{"formula": "low-density a-InGaZnO4 (ρ = 5.53 g/cm³)", "case": "Ga atom (bonded to 4 O; 2.87 Å from the defect) at interstitial H (charge +1; as a hydroxyl; nearest metals Zn at 2.5 Å, In at 2.6 Å, In at 2.6 Å, In at 2.7 Å and Ga at 2.9 Å)", "xc": "r²SCAN", "remark": "not checked against measurements; a learned potential made the glass; without the cell's charged background, about 0.2 eV higher per unit of positive charge; with the core hole its sign may differ", "Ga 1s binding energy shift without final-state effects, relative to the Ga average in the defect-free film [eV]": -0.19, "initial-state Ga 1s core-level binding energy shift relative to the same atom in the defect-free structure [eV]": 0.27}